Compound  Space group  Theory  Result
triclinic LiGe2VO6  P-1  r2SCAN+U  mass density 5.29 g/cc
monoclinic LiBC2  C2/m  r2SCAN  mass density 2.08 g/cc; atomization energy per atom 6.00 eV per atom; DOS(EF) 0.03 per eV per atom
MnAgAu  Pnma  r2SCAN  mass density 11.93 g/cc; energy above the lowest-energy combination of other phases 62 meV per atom; atomization energy per atom 3.34 eV per atom; DOS(EF) 0.34 per eV per atom
cubic TlSbO3  I4132  r2SCAN+rVV10  mass density 8.19 g/cc; energy above the lowest-energy combination of other phases 120 meV per atom; atomization energy per atom 4.05 eV per atom